Calculations on PdBaO3 (space group P6322) with r2SCAN+D3(BJ) yield a lowest optical phonon at the zone centre (negative if imaginary) of -66.56 cm⁻¹, a mean electronic relative permittivity of 4.897, a long-wavelength refractive index (mean over directions) of 2.213 and a birefringence (extraordinary less ordinary index) of 0.639.